DFT results

[r2SCAN+SOC] Ag1 Ce1 F5 [C2/c, monoclinic]: r2SCAN gap with the coupling = 0.78 eV